{"compound": "wurtzite BeO", "space_group": "#186", "system": "Ir replacing Be (Ir(Be))", "method": "r2SCAN with HSE06 band edges", "remark": "such peaks were too low in GaN", "emission peak if radiative (electron capture at charge +1) [eV]": 3.79}